aqueous Si-N bond scission in Si(NHSiH₃)₂(NH₂)-NH₂ (a cluster representing silicon nitride) by H₃PO₄ in the presence of H₃O⁺, associative route in 1 M pre-associated etchant with 3 extra explicit solvent waters | PBE0-D3(BJ)/SMD//B3LYP-D4 (remark: this method missed its lab check; ωB97M-V's Si-N barriers are far below those from measured etch rates) | Gibbs free energy barrier at 25 °C (largest rise from the reactants or any preceding minimum): 27.4 kJ/mol | log10 of the Eyring rate constant per bond (s⁻¹) at 25 °C and 1 M preassociated etchant: 8.0
GaN, pair made of a Be substitutional on Ga and a B substitutional on Ga (BeGa–BGa), net magnetization 1 μB (q = 0), 0 μB (q = -1) | DD-r2SCAN + one-dimensional multiphonon theory with HSE06 coupling (remark: the pair isn't bound at some charges; from an extrapolated curve; other routes probably dominate; such values missed their lab check badly, and real capture can be far faster) | hole capture cross section by direct multiphonon emission at 300 K for the defect in charge state -1: 1.2e-14 cm²
ZnGaInO₄, recoil event initiated on the oxygen sublattice, layered, Ga/Zn-ordered structure, axes b < a < c, bonded to 2 Ga and 2 Zn, 182-atom cell at 0 K, kicked about 3° off the line of one of its bonds, towards that neighbour, 3° from pointing at a bonded neighbour, 82° from the c axis, on a line that passes 0.1 Å from the Ga atom 1.9 Å ahead | r2SCAN molecular dynamics (remark: this method missed its lab check in oxides; may be off, as a trajectory didn't conserve energy well; from the kinematics of one head-on collision with a free atom) | kinematic threshold energy E_th of incident Xe ions for any lasting lattice damage: 88.3 eV | minimum incident electron energy to transfer the threshold displacement energy (any surviving defect): 207 keV
a Ge dangling bond (backed by two Si and one Ge) with added Cl near the interface of SiO2 on relaxed Si0.75Ge0.25(001), 0.9 Å into the Si0.75Ge0.25 from interface 1 | HSE (remark: one site in one model; shallow levels aren't counted; a lower structure may be missing) | charge state stable throughout the band gap of Si₀.₇₅Ge₀.₂₅: 0.00 e
α-Al₂O₃ (R3̄c, no. 167), Sc substitutional on Al (ScAl), defect charge -1, spin moment 1 μ_B, n_def = 1×10²⁰ cm⁻³, scattering by free carriers excluded, direction-averaged | HSE06 (partly with r2SCAN force constants) + T-matrix and Boltzmann transport (remark: the same calculation in r2SCAN missed its lab check on dopants that give free carriers; the defect's scattering is probably a little low; leaves out scattering by the defect's spin or reorientation) | κ_L reduction at 300 K: 22 % | defect contribution to the thermal resistivity at 300 K: 7.4 m K/kW
a-InGaZnO (In:Ga:Zn = 3:2:1), Ga atom (neighbours O at 1.82, 1.88 and 1.94 Å; H at 1.51 Å; nearest metal Zn at 2.76 Å; 1.51 Å from the defect) at an O vacancy holding two H (charge 0; as two H on metals; the missing O was bonded to 1 In and 2 Ga; nearest metals Ga at 2.1 Å, In at 2.1 Å, Ga at 2.4 Å, Ga at 3.2 Å and In at 3.7 Å) | HSE06 ΔSCF on r2SCAN geometries (remark: not checked against measurements; a learned potential made the glass) | ΔE_B(Ga 2p) with respect to the pristine-film Ga average: -0.04 eV
bcc Mo Σ5 (310)[001] symmetrical tilt grain boundary with As impurity, one solute per 0.78 nm² of boundary area | r²SCAN (remark: only its sign was checked against measurements) | Rice-Wang change in cleavage work per impurity atom (negative when embrittling), impurity at its minimum-energy site on either cleaved surface: -2.37 eV | segregation-induced change in ideal work of fracture per unit area, solute at its most stable site on either fracture surface: -0.48 J/m^2
TiSi₂ (Cmcm, no. 63), Ru substitutional on Si (RuSi), most stable of the symmetry-inequivalent sites, chemical-potential limits from the pure elements or the onset of spontaneous vacancies, other compounds neglected | optB86b-vdW on r2SCAN geometries (remark: not checked against measurements) | defect formation energy of dissolved Ru, Ti-rich chemical potentials, bulk Ru reference: -0.75 eV | defect formation energy of dissolved Ru, Si-rich chemical potentials, bulk Ru reference: 0.10 eV
CH₂_ads on rhodium (100) | r2SCAN+rVV10//rev-vdW-DF2 (remark: the same calculation in rev-vdW-DF2 missed its lab check) | formation energy referenced to gas-phase CH₄ and H₂: 0.46 eV
tetragonal GeO₂, pair made of an As substitutional on Ge and an As substitutional on Ge (AsGe–AsGe), charge +1, spin 1/2, about C2v symmetry, nucleus: Ge with 6 O at 1.86 to 1.91 Å, 3.44 Å from the atom with the most spin, mean of 2 alike | DD-PBE0 on HSE06 geometries (remark: this charge is never the stable one; the isotropic part lacks core polarization) | ⁷³Ge isotropic HF parameter a: -17.1 MHz | b(⁷³Ge) (hyperfine tensor with A∥ = a + 2b): -0.31 MHz
HfO2 (Pca21), Al on Hf's site next to Ta on Hf's site, in its lowest form at each charge | HSE (remark: not checked against measurements) | acceptor ionization energy (0/1−): 4.99 eV | pressure coefficient of the (0/-1) transition level relative to the valence band maximum: 17 meV/GPa | d(E_C − E_T)/dp, 0/-1 level: -8 meV/GPa
reaction of H₃O⁺(aq) with the SiO₂ model cluster SiF₃-OSi(OH)₃ that hydrolyzes the Si–O bond, associative path, 1 extra explicit water, 1 M etchant | ωB97M-V/C-PCM//B3LYP-D4 (remark: this method missed its lab check; with so few waters the separated reactants lie too high, so the etchant seems too reactive) | Gibbs free energy of the product complex relative to the separated reactants at 25 °C: 57.7 kJ/mol
Al,Ta co-doped antipolar orthorhombic Pbca HfO₂ with 6.25% Al and 6.25% Ta on the cation sites, epitaxial constraint: polar phase (001), biaxial strain +2%, orientation of lowest energy for this phase, 1 SQS, Hf₂₈Al₂Ta₂O₆₄ | r²SCAN (remark: not checked against measurements) | energy difference ΔE w.r.t. the monoclinic (m) film: 107.2 meV per formula unit
pristine RuAl(110), Mg atom (bonded to 2 C, and to 2 Ru and 2 Al of the surface) of intact adsorbed MgCp2, θ = 1.00 nm⁻² | PBEsol ΔSCF on r2SCAN+rVV10 geometries (remark: not checked against measurements; partly dissociated, with a bond stretched by over 18%; at best metastable, as a reacted form is lower) | core-level Mg 2p3/2 binding-energy shift (relative to Mg bonded to 10 C in gaseous MgCp2, after adding the adsorbate-free surface's work function): -1.92 eV
Ge, pair made of Ga on a lattice site and As on a lattice site (GaGe–AsGe), charge-state-specific ground-state geometry | r²SCAN | relaxation volume ΔV_rel of the 0 charge state: 1.3 Å^3 | formation energy sensitivity to equibiaxial tensile strain in the (001) plane for the defect with charge 0, ∂E_form/∂ε: -8 meV/% | strain derivative of the defect formation energy for uniaxial stress along [110] (tensile strain positive), charge state 0, minimum over defect orientations: -5 meV/% | highest slope of formation energy vs. tensile strain among defect orientations, uniaxial stress along [110], charge 0: -3 meV/%
adsorbate-free Si(001)-(2×1) strained biaxially by +3.0% in the surface plane, neutral Bi atom on Si's site, periodic surface cell, 2.51 nm² | rev-vdW-DF2//r2SCAN+rVV10 (remark: r2SCAN+rVV10 missed its lab check; a bare dimer is flat rather than buckled in some state; a structure isn't fully relaxed; on this stretched face a flat dimer may be lower; the reference has a trapped carrier, so it depends on that one's depth) | ΔE_seg (L9 → L1, surface layer), <0 favourable: -1.88 eV
gas-phase insertion Mo((CH3)3CN)2Cl2 + SiH2 → Mo((CH3)3CN)2(SiH2Cl)Cl | ωB97X-D3(BJ) | Mo–Cl interatomic distance for the bond that reacts in the first reactant: 2.29 Å | MBO(Mo–Cl) for the reacting bond in the first reactant: 0.93 | Hirshfeld stockholder charge of the first reactant's molybdenum atom: 0.70 e
alpha-quartz SiO₂, pair made of a Na interstitial and a Ga substitutional on Si (Naᵢ–Ga_Si), charge +1, spin 1/2, about C1 symmetry, nucleus: Na with 6 O at 2.18 to 2.58 Å, part of the defect, 3.47 Å from the atom with the most spin | r2SCAN on HSE06 geometries (remark: HSE06, which gave the structure, may spread the hole too far) | ²³Na NQCC: -5.37 MHz | atomic spin population (Voronoi partitioning): 0.000 electrons
a-InGaZnO (In:Ga:Zn = 1:4:1), Ga atom (bonded to 5 O; to 6 O without the defect; 2.38 Å from the defect) at an O vacancy (charge +2; the missing O was bonded to 3 Ga; nearest metals Ga at 2.4 Å, Ga at 2.8 Å, Ga at 2.9 Å, Ga at 3.2 Å and Ga at 3.3 Å) | r²SCAN (remark: not checked against measurements; a learned potential made the glass; includes a lasting rearrangement of the glass; without the cell's charged background, about 0.2 eV higher per unit of positive charge; with the core hole its sign may differ) | initial-state Ga 1s core-level binding energy shift relative to the Ga average in the defect-free film: 0.17 eV | Ga 1s binding energy shift in the initial-state approximation, relative to the same atom without the defect: 0.19 eV
RuSi (Pm3̄m, no. 221), He interstitial migration, highest saddle point along the three-dimensional migration path, He adjacent to 2 Ru and 3 Si | r²SCAN (remark: rough, from a coarse k-mesh) | relaxation volume ΔV_rel: 11.7 Å^3
SiC (P63mc), Be on Si's site at the Si core of the basal 90° Shockley partial, 4H polytype, Burgers vector 1/3⟨1-100⟩, line along ⟨11-20⟩, glide plane (0001), core structure: glide set, with the double-period reconstruction, one defect per 12.3 Å of line | HSE06 on r2SCAN geometries (remark: not checked against measurements) | most stable charge state at the dislocation core with the Fermi level at mid-gap: 0.00 e | thermodynamically stable defect charge state in bulk, midgap Fermi level: -2 e | charge transition level ε(+2/+1) at the dislocation core, relative to the bulk VBM: 0.85 eV | charge transition level ε(+1/0) at the dislocation core, relative to the bulk VBM: 0.85 eV | charge transition level ε(0/-1) at the dislocation core, relative to the bulk VBM: 2.25 eV | charge transition level ε(-1/-2) at the dislocation core, relative to the bulk VBM: 2.69 eV
H₂O* on Ir(211) at an EtCp precoverage of 1.6 nm⁻², cell cross-section 1.82 nm^2 | rev-vdW-DF2 | shortest adsorbate-to-substrate O–Ir bond distance: 2.31 Å | longest oxygen-hydrogen bond length in the adsorbate: 0.99 Å
GaAlAs2 (P-4m2) with S on 6.25% of the As sites (1.4×10²¹ cm⁻³), ordered alloy, periodic array of neutral dopants, at the undoped r2SCAN lattice, no spin-orbit coupling | HSE06 on r2SCAN geometries (remark: not checked against measurements) | v_doped/v_undoped (band velocity at the Fermi surface, supercell folding corrected): 0.95 | unfolded-band spectral weight at k_F: 90 % | S-projected weight of the band at E_F: 5.2 % | projected weight of the undoped band on the atom to be replaced, at the Fermi surface: 2.5 %
4H-SiC (P63mc) with Pb on 2.78% of the Si sites (1.3×10²¹ cm⁻³), periodic array of neutral dopants, site beside 4 C (hexagonal), at the undoped r2SCAN lattice, site symmetry 3m, no spin-orbit coupling | r²SCAN (remark: the same calculation in HSE06 missed its lab check; another form is close in energy, and other methods may prefer it) | calculated Δ(E_C − E_V) on doping for the host-like band edges: -0.041 eV
gas-phase reaction Si(CH3)3(OCH3) + SiCl(OSiH3)3 → SiCl(CH3)3 + Si(OCH3)(OSiH3)3, second reactant: a molecular model of a chloride; surface modeled: silica | ωB97X-D3(BJ) | Si–O interatomic distance for the bond that reacts in the first reactant: 1.66 Å | MBO(Si–O) for the reacting bond in the first reactant: 1.12 | Hirshfeld stockholder charge of the first reactant's silicon atom: 0.43 e | length of the reacting Si–Cl bond in the second reactant: 2.06 Å | Si–Cl Mayer bond order in the second reactant (reacting bond): 1.12 | Si Hirshfeld charge (reaction site, second reactant): 0.57 e
Sr-doped antipolar orthorhombic Pbca ZrO₂ with 6.25% Sr on the cation sites and 3.12% charge-compensating O vacancies on the O sites, epitaxial constraint: polar phase (001), biaxial strain -2%, orientation of lowest energy for this phase, 1 SQS, Zr₃₀Sr₂O₆₂ | r2SCAN+rVV10 | Sr effective coordination number: 7.2 | mean bond length around Sr: 2.520 Å | Zr effective coordination number: 6.5 | mean bond length around Zr: 2.134 Å | O effective coordination number: 3.3 | mean bond length around O: 2.135 Å
hydrolysis of the Al–O bond in the Al₂O₃ cluster model AlCl₂(H₂O)-OAl(OH)₂(H₂O) by H2O in aqueous solution, +3 explicit H2O, pure H2O, hydrolysis | B3LYP-D4/C-PCM (remark: this method missed its lab check; the metal has fewer neighbors than in many solids, so may react far more easily than its film; the metal may hold too few waters; ωB97M-V's barriers on metals are below measured ones; forms with a further bridge, which can be much lower, were left out) | G(top) − G(bottom) at 25 °C for the two points that set the ωB97M-V barrier: 55.3 kJ/mol
Ru(0001) with no preadsorbed species, band of the C-H stretch of CH3 bonded to N (the higher in wavenumber of 2 such; 2 modes per cell) at the reacting site before the step NMe2* → MeN=CH2* + H* (earlier: NMe2 is adsorbed alone), supercell cross-section 1.0 nm² | rev-vdW-DF2 (remark: not checked against measurements) | surface-normal component of the infrared intensity per cell: 47 km/mol
bare Cu(100), surface Cu atom (bonded to 8 Cu, and to Si and I of the adsorbate; 0.1 Å above the adsorbate-free surface's top heavy atom; one of 2 alike) beside reacted SiH2I2 (split into SiH2 (on Cu) and 2 × I (on Cu)), coverage 0.99 per nm² | PBEsol ΔSCF on r2SCAN+rVV10 geometries (remark: its lab check passed, but had no case like this; other products may be lower) | E_B(Cu 2p3/2) (E_F = 0, calibrated to one experimental line): 932.88 eV | Cu 2p3/2 chemical shift referenced to the substrate's own Cu 2p3/2 line: 0.07 eV
hexagonal MoTe₂, N interstitial (Nᵢ) | DD-RSH-CAM (remark: a lower state may be missing; this method missed its lab check) | (1+/0) thermodynamic transition level above the valence band edge: 0.35 eV | donor ionization energy (1+/0): 0.79 eV
H in place of one Mo atom 1.2 Å below the Si-terminated hexagonal MoSi2(10-11) surface, H sits at the side of the vacancy, whose formation is included | BEEF-vdW on rescaled rev-vdW-DF2 geometries (remark: the same calculation in rev-vdW-DF2 missed its lab check on pure metals; metastable, as the impurity lies lower away from the site) | E_f(H_Mo) with μ_H = ½ E(H₂, g) and μ_Mo from bulk Mo: 2.38 eV | E_seg (vs. equivalent site 4.6 Å deep, negative when this site is preferred): -1.40 eV
SiI₂* → SiI* + I* on Si-terminated TaSi₂(101̄2) with 15.7 Si/nm² preadsorbed, cell cross-section 1.53 nm^2 | harmonic transition-state theory on rev-vdW-DF2 (remark: this method missed its lab check on clean surfaces' barriers; the barrier may be too high, as the path starts above the reactants' lowest state; counts from the reactant's rearranged layer; the top may be too high, as its layer is in a higher form than the reactant's; the layer is metastable) | log10 of the reaction probability per incident gas molecule at 300 °C: 0.0